| formula | system | functional | remark | result |
|---|---|---|---|---|
| HfO2(-111) (monoclinic, hydroxylated, terminal OH 2.3/nm², bridging OH 2.3/nm²) | reaction Ru(dmbd)(CO)3 → Ru(dmbd)(CO)2* + CO (Ru(dmbd)(CO)3 = tricarbonyl(2,3-dimethylbutadiene)ruthenium), 1.31 nm² cell, gas at 10 Pa | transition-state theory on r²SCAN+rVV10 | this method missed its lab check on sticking probabilities; with estimated vibrations | log10 of the net rate per site in s⁻¹ at 150 °C, ignoring competing reactions -7.1; log10 of the net rate per site in s⁻¹ at 250 °C, ignoring competing reactions -6.0; log10 of the net rate per site in s⁻¹ at 350 °C, ignoring competing reactions -5.3; log10 of the net rate per site in s⁻¹ at 450 °C, ignoring competing reactions -4.7 |
| amorphous SiO2 with 4.1 OH per nm² | reaction O-H* + Y(MeCp)3 → O-Y(MeCp)2* + MeCpH (Y(MeCp)3 = tris(methylcyclopentadienyl)yttrium), 1.45 nm² cell, gas at 10 Pa | transition-state theory on rev-vdW-DF2//r²SCAN+rVV10 | this method missed its lab check on sticking probabilities; one patch of a glass that a learned potential made; the slab has a lower form | log10 of the net rate per site in s⁻¹ at 150 °C, ignoring competing reactions 4.1; log10 of the net rate per site in s⁻¹ at 250 °C, ignoring competing reactions 4.0; log10 of the net rate per site in s⁻¹ at 350 °C, ignoring competing reactions 3.4; log10 of the net rate per site in s⁻¹ at 450 °C, ignoring competing reactions 2.7 |
| (0001)-oriented 4H-SiC whose topmost Si atoms each carry one OH | reaction O-H* + Hf(MeCp)2Me(OMe) → O-Hf(MeCp)2(OMe)* + CH4 (Hf(MeCp)2Me(OMe) = methoxo(methyl)bis(methylcyclopentadienyl)hafnium), 0.98 nm² cell, gas at 10 Pa | transition-state theory on HSE06-D3(BJ)//r²SCAN+rVV10 | r2SCAN+rVV10 missed its lab check on sticking probabilities; on the hexagonally stacked one of this polytype's two terraces; the saddle may be that of another motion | log10 of the net rate per site in s⁻¹ at 150 °C, ignoring competing reactions -10.4; log10 of the net rate per site in s⁻¹ at 250 °C, ignoring competing reactions -9.3; log10 of the net rate per site in s⁻¹ at 350 °C, ignoring competing reactions -8.5; log10 of the net rate per site in s⁻¹ at 450 °C, ignoring competing reactions -7.9 |
| clean ruthenium (0001) surface | reaction C3H7ClSi* → C3H7* + ClSi* at a full inhibitor layer of trichloro(propyl)silane (bound by Si(nPr)Cl3 → SiC3H7Cl* + 2 Cl*; 1.3 per nm²), 1.57 nm² cell | transition-state theory on optB88-vdW//r²SCAN+rVV10 | r2SCAN+rVV10 missed its lab check on layers' densities and losses; a higher saddle may lie on the way; an unconfirmed saddle; the product can fall back, so it assumes a further step that takes 1 s; the products may lie far above their lowest places; with estimated vibrations | log10 of the net rate per site in s⁻¹ at 150 °C, ignoring competing reactions -4.1; log10 of the net rate per site in s⁻¹ at 350 °C, ignoring competing reactions -2.8 |
| clean copper (111) surface | reaction Ru(acac)3 → Ru(acac)2* + acac* (Ru(acac)3 = tris(acetylacetonato)ruthenium), 1.48 nm² cell, gas at 10 Pa | transition-state theory on r²SCAN+rVV10 | this method missed its lab check on sticking probabilities; a lower, reacted state exists; the product can fall back, so it assumes a further step that takes 1 s; the saddle may be that of another motion | log10 of the net rate per site in s⁻¹ at 150 °C, ignoring competing reactions 3.9; log10 of the net rate per site in s⁻¹ at 250 °C, ignoring competing reactions 0.7; log10 of the net rate per site in s⁻¹ at 350 °C, ignoring competing reactions -1.7; log10 of the net rate per site in s⁻¹ at 450 °C, ignoring competing reactions -3.5 |
| tungsten (110) surface with an ordered (2×1) oxygen adlayer in three-fold hollows at half-monolayer coverage | reaction MoCl5 → MoCl4* + Cl* at a full inhibitor layer of (dimethylamino)trimethylsilane (bound by SiMe3(NMe2) → SiC3H9* + C2H6N*; 1.2 per nm²), less one molecule per cell,, 1.70 nm² cell, gas at 10 Pa | transition-state theory on rev-vdW-DF2//r²SCAN+rVV10 | not checked against measurements; from a constrained structure, not a true saddle; other bonds change too; the product can fall back, so it assumes a further step that takes 1 s; with estimated vibrations | log10 of the net rate per site in s⁻¹ at 250 °C, ignoring competing reactions 4.1; log10 of the net rate per site in s⁻¹ at 400 °C, ignoring competing reactions 3.9; log10 of the net rate per site in s⁻¹ at 550 °C, ignoring competing reactions 3.4 |
| (0001) surface of cobalt with all fcc hollow sites occupied by hydrogen atoms | reaction Ru(tmm)(CO)3 → Ru(tmm)(CO)2* + CO* (Ru(tmm)(CO)3 = tricarbonyl(trimethylenemethane)ruthenium), 0.84 nm² cell, gas at 10 Pa | transition-state theory on r²SCAN+rVV10 | this method missed its lab check on sticking probabilities; a by-product's leaving isn't counted; a lower path may exist; another reaction may be faster; the product can fall back, so it assumes a further step that takes 1 s | log10 of the net rate per site in s⁻¹ at 150 °C, ignoring competing reactions -19.0; log10 of the net rate per site in s⁻¹ at 250 °C, ignoring competing reactions -16.2; log10 of the net rate per site in s⁻¹ at 350 °C, ignoring competing reactions -15.2; log10 of the net rate per site in s⁻¹ at 450 °C, ignoring competing reactions -14.6 |
| amorphous MoO3 with 4.1 OH per nm² (a model of molybdenum's native oxide) | reaction O-H* + MoCl5 → O-MoCl4* + HCl at a full inhibitor layer of bis(dimethylamino)dimethylsilane (bound by SiMe2(NMe2)2 + H* → SiC4H12N* + C2H7N; 2.0 per nm²), 1.46 nm² cell, gas at 10 Pa | transition-state theory on HSE06-D3(BJ)//r²SCAN+rVV10 | not checked against measurements; a structure isn't fully relaxed; from a constrained structure, not a true saddle; its electronic state is in doubt; one patch of a glass that a learned potential made; with estimated vibrations | log10 of the net rate per site in s⁻¹ at 250 °C, ignoring competing reactions 0.1; log10 of the net rate per site in s⁻¹ at 400 °C, ignoring competing reactions 0.0; log10 of the net rate per site in s⁻¹ at 550 °C, ignoring competing reactions 0.0 |